Calculated properties

crystal & space group & theory & calculated band gap [eV] \\
\hline
Ba₂PtNiO₆ & Fm3̄m & r²SCAN & 0.0 \\